When sodium on the zirconium site (NaZr) in t-ZrO2 is calculated with r²SCAN (remark: this charge state isn't settled), the Bader charge of the Na atom in charge state +3 is 0.88 e, the Bader charge of the Na atom in charge state -1 is 0.88 e and the Bader charge of the Na atom in charge state -3 is 0.88 e.
We ran r2SCAN+rVV10 on a C atom (in C14H17Ru; bonded to 2 H and C, and to Ir of the surface) of the adsorbed product of the step Ru(EtCp)2 → C14H17Ru* + H* (Ru(EtCp)2 dissociates at a C-H bond of an ethyl's CH3) on Ir(111) with a quarter monolayer of O adsorbed at fcc hollows in a (2×2) pattern (adsorbed at a surface density of 0.98 × 10¹⁴ per cm²) (remark: the product may have lower forms) and found that its interatomic distance between bonded C and H atoms is 1.09 Å, its length of the C–C bond is 1.53 Å, its r(C_ads–Ir_surf) is 2.11 Å and its height along the surface normal, measured from the adsorbate-free slab's topmost heavy atom is 1.0 Å.
We ran B2GP-PLYP-D3(BJ)//ωB97X-D3(BJ) on the gas-phase dissociative ionization e⁻ + Nb(NMe2) → Nb + NMe2⁺ + 2 e⁻ (remark: not checked against measurements; a ground state's spin is unsure; the ion is taken intact, though it has a lower isomer) and found that its 0 K thermochemical limit for the reaction is 12.39 eV.
We ran transition-state theory on r2SCAN+rVV10 (no better than guessing on published processes) on the initial uptake of bis(ethylcyclopentadienyl)ruthenium after the inhibitor acetylacetone (enol) (100 Pa; a full layer wherever it stays) on bare W(110) versus methylated amorphous SiO2 (a model of SiOCH), with 2.8 Si-CH3 and 1.4 OH per nm² (precursor at 10 Pa) (remark: this method missed its lab check on sticking probabilities; first steps on ideal surfaces, not a film's selectivity; one patch of a glass that a learned potential made; the limits are for a further step that takes 1 s or no time; the slab may have a lower form; this approach missed its lab check on selectivity; uptake on SiOCH may be too high; uptake on W(110) may be too high) and found that its lower bound on the orders of magnitude by which uptake is faster on W(110) than on SiOCH at 150 °C is 1.6 and its upper end of the range of log10(rate on W(110) / rate on SiOCH) for uptake at 150 °C is 5.6.